First-principles data

[transition-state theory on r2SCAN+rVV10] bare Co(0001) surface, reaction CoCp(CO)2 → Co(C5H5)(CO)* + CO* (CoCp(CO)2 = dicarbonyl(cyclopentadienyl)cobalt) at a full inhibitor layer of (dimethylamino)trimethylsilane (bound by SiMe3(NMe2) → SiC5H14N* + ½ H2; 2.0 per nm²), 1.47 nm² periodic slab, gas held at 10 Pa (remark: not checked against measurements; from a constrained structure, not a true saddle; the product can fall back, so it assumes a further step that takes 1 s; with estimated vibrations): log₁₀ of the net reaction rate per surface site (s⁻¹) at 150 °C, side reactions ignored = 2.4, log₁₀ of the net reaction rate per surface site (s⁻¹) at 250 °C, side reactions ignored = 2.0, log₁₀ of the net reaction rate per surface site (s⁻¹) at 350 °C, side reactions ignored = 1.4
[transition-state theory on optB88-vdW//r2SCAN+rVV10] a-HfO₂ with a surface OH coverage of 6.7 per nm², reaction O-H* + HfCl4 → O-HfCl3* + HCl at a full inhibitor layer of CF3C2H4SH (bound by CF3C2H4SH + OH* → C3H4SF3* + H2O; 3.3 per nm²), 1.19 nm² periodic slab, gas held at 10 Pa (remark: not checked against measurements; an unconfirmed saddle; one patch of a glass that a learned potential made; the separated products may be too high; with estimated vibrations): log₁₀ of the net reaction rate per surface site (s⁻¹) at 150 °C, side reactions ignored = 4.1, log₁₀ of the net reaction rate per surface site (s⁻¹) at 250 °C, side reactions ignored = 4.0, log₁₀ of the net reaction rate per surface site (s⁻¹) at 350 °C, side reactions ignored = 3.6
[transition-state theory on optB88-vdW//r2SCAN+rVV10] a-Ta₂O₅ with a surface OH coverage of 4.7 per nm², reaction [C4H10O3P]* + Ru(tmm)(CO)3 → [C4H10O3P]Ru(tmm)(CO)2* + CO (Ru(tmm)(CO)3 = tricarbonyl(trimethylenemethane)ruthenium) at a full inhibitor layer of butylphosphonic acid (bound by BuPO3H2 + OH* → PC4H10O3* + H2O; 4.7 per nm²), 1.27 nm² periodic slab, gas held at 10 Pa (remark: not checked against measurements; a higher saddle may lie on the way; from a constrained structure, not a true saddle; one patch of a glass that a learned potential made; the separated products may be too high; the slab has a lower form; with estimated vibrations): log₁₀ of the net reaction rate per surface site (s⁻¹) at 150 °C, side reactions ignored = -26.0, log₁₀ of the net reaction rate per surface site (s⁻¹) at 250 °C, side reactions ignored = -21.2, log₁₀ of the net reaction rate per surface site (s⁻¹) at 350 °C, side reactions ignored = -17.9
[rev-vdW-DF2//r2SCAN+rVV10] bare Mo(110), MoCl5 adsorbed on a full inhibitor layer of hexanethiol (bound by HexSH → C6H13S* + ½ H2; 5.9 per nm²), less one molecule per cell,, 1.54 nm² cell (remark: not checked against measurements; it binds more strongly between the inhibitors; the adsorbed precursor is ionized, so this holds only at about one per cell; the reference layer relaxed to a lower form): molecular adsorption energy (negative if bound) = -1.43 eV
[transition-state theory on r2SCAN+rVV10] pristine TiN(100), reaction C4H10O3P* + H2 → BuPO3H2 + H* at a full inhibitor layer of butylphosphonic acid (bound by BuPO3H2 → PC4H10O3* + ½ H2; 5.6 per nm²), 1.78 nm² periodic slab, gas held at 10 Pa (remark: this method missed its lab check on layers' densities and losses; a higher saddle may lie on the way): log₁₀ of the net reaction rate per surface site (s⁻¹) at 150 °C, side reactions ignored = -36.7, log₁₀ of the net reaction rate per surface site (s⁻¹) at 250 °C, side reactions ignored = -27.5, log₁₀ of the net reaction rate per surface site (s⁻¹) at 350 °C, side reactions ignored = -21.2, log₁₀ of the net reaction rate per surface site (s⁻¹) at 450 °C, side reactions ignored = -16.9
[transition-state theory on r2SCAN+rVV10] 0.50 ML O/W(110) in the (2×1) phase (3-fold hollow sites), MoCl5 adsorbed on a full inhibitor layer of butanethiol (bound by BuSH → C4H9S* + ½ H2; 5.3 per nm²), less one molecule per cell,, 1.70 nm² periodic slab, gas held at 10 Pa (remark: not checked against measurements; each molecule is taken to wait as the bound ion; the adsorbed precursor is ionized, so this holds only at about one per cell; the reference layer relaxed to a lower form; with estimated vibrations): log10 θ_mol,eq (fractional, non-reactive) at 400 °C = -0.2
[ωB97M-V//r2SCAN+rVV10] a-SiO₂ with a surface OH coverage of 4.1 per nm², reaction O-[C3H9Si]* + Cu(dmap)2 → O-Cu(dmap)* + [C3H9Si]dmap (Cu(dmap)2 = bis(1-dimethylamino-2-propoxo)copper) at a full inhibitor layer of (dimethylamino)trimethylsilane (bound by SiMe3(NMe2) + H* → SiC3H9* + C2H7N; 2.8 per nm²), less one molecule per cell,, lateral cell area: 1.45 nm² (remark: not checked against measurements; one patch of a glass that a learned potential made; the slab has a lower form): ΔE, separated reactants → adsorbed products = 0.01 eV, net reaction energy with reactants and products at infinite separation = 0.69 eV
[rev-vdW-DF2//r2SCAN+rVV10] model of the native oxide film on cobalt, wurtzite CoO(0001) with bridging OH at a surface density of 5.7 nm⁻², reaction [C6H6N]* + Ru(tmm)(CO)3 → [C6H6N]Ru(tmm)(CO)2* + CO (Ru(tmm)(CO)3 = tricarbonyl(trimethylenemethane)ruthenium) at a full inhibitor layer of aniline (bound by aniline + OH* → C6H6N* + H2O; 3.6 per nm²), less one molecule per cell,, lateral cell area: 1.40 nm² (remark: not checked against measurements; its electronic state is in doubt; other bonds change too; this method nearly closes the oxide's gap): ΔE, separated reactants → adsorbed products = 1.91 eV
[transition-state theory on ωB97M-V//r2SCAN+rVV10] Si(100)-(2×1), with one OH and one H on each dimer, and every OH on the same side of the row, reaction O-H* + Hf(NEtMe)4 → O-Hf(NEtMe)3* + HNEtMe (Hf(NEtMe)4 = tetrakis(ethylmethylamido)hafnium), 1.18 nm² cell, gas at 10 Pa (remark: r2SCAN+rVV10 missed its lab check on sticking probabilities; an upper limit; no saddle was found): log10 of the reactive sticking coefficient at 250 °C = 0.0
[transition-state theory on optB88-vdW//r2SCAN+rVV10] clean Ge(100)-p(2×2) with buckled dimers, reaction Ge2H6 → GeH3* + GeH3*, 1.28 nm² periodic slab, gas held at 10 Pa (remark: r2SCAN+rVV10 missed its lab check on sticking probabilities; a lower path may exist; an approximate top, which may be no true saddle): log₁₀ of the net reaction rate per surface site (s⁻¹) at 150 °C, side reactions ignored = -0.5, log₁₀ of the net reaction rate per surface site (s⁻¹) at 250 °C, side reactions ignored = -0.3, log₁₀ of the net reaction rate per surface site (s⁻¹) at 350 °C, side reactions ignored = -0.2, log₁₀ of the net reaction rate per surface site (s⁻¹) at 450 °C, side reactions ignored = -0.2
[rev-vdW-DF2//r2SCAN+rVV10] bare Cu(111), reaction TiBr4 → TiBr3* + Br* at a full inhibitor layer of aniline (bound by aniline → C6H6N* + ½ H2; 5.4 per nm²), 1.48 nm² cell (remark: not checked against measurements; a surface atom is drawn up, over an unknown barrier; the inhibitors move aside, over an unknown barrier; the top may be a constrained point on the way into the layer; the top of the way in, as none of the reaction's own was located): energy of the transition state with respect to the separated reactants = 2.63 eV, inhibitor-induced shift in transition-state energy (inhibited minus uninhibited surface, each at its best site) = 3.81 eV
[optB88-vdW//r2SCAN+rVV10] bare Ru(0001) surface, reaction Ru(tmm)(CO)3 → Ru(tmm)(CO)2* + CO* (Ru(tmm)(CO)3 = tricarbonyl(trimethylenemethane)ruthenium) at a full inhibitor layer of p-toluidine (bound by toluidine → C7H8N* + ½ H2; 1.9 per nm²), lateral cell area: 1.57 nm² (remark: not checked against measurements; the inhibitors move aside, over an unknown barrier): ΔE, separated reactants → adsorbed products = -1.27 eV